First-principles data

When tetragonal Ag2PbSiO4 [I-4] is calculated with evGW@r²SCAN, the calculated Eg (direct) is 2.785 eV. When Ba2Li2STeF2 [P4mm] is calculated with HSE06+BSE, the reflectivity R(λ = 589 nm) is 14.70 % and the n(589 nm) is 2.243. We ran MACE-MPA-0 (machine-learned potential) on La2Pt3Pd4 [Fmmm] and found that its V/N is 19 Å³/atom. We ran PBEsol+DMFT on rhombohedral Pb2CoTeO6 [R-3] (+3.6% uniaxial deformation along [0001], cell otherwise fixed) and found that its calculated band gap Eg is 2.1 eV. When monoclinic La2NiZnO6 [C2/m] is calculated with PBEsol+SOC, the calculated Eg (direct) is 0.857 eV. When Zr3AlN [Cmcm] is calculated with r²SCAN+D3(BJ), the average DOS within approximately ±0.2 eV of the Fermi level is 0.530 states/eV per atom. When trigonal Sn5Pb4Si3 [P3m1] (+1.5% equibiaxial strain in (11-20)) is calculated with HSE06, the average DOS within approximately ±0.4 eV of the Fermi level is 0.146 states/eV per atom. When orthorhombic Co6PtNi5 [Immm] is calculated with MACE-MPA-0 (machine-learned potential), the V/N is 11 Å³/atom. When Be3ZnS3Te [Pm] is calculated with TASK, the reciprocal of the direction-averaged inverse hole effective mass is 0.362 m0 and the 50th-percentile optical transition energy is 7.811 eV. We ran r²SCAN+rVV10 on hexagonal MoReTe4 [P-6m2] and found that its V/N is 26 Å³/atom. When tetragonal RuPd4Zn5 [P4/mmm] is calculated with PBEsol, the V/N is 14 Å³/atom. We ran PBEsol on rhombohedral GaBiO [R-3m] and found that its V/N is 18 Å³/atom.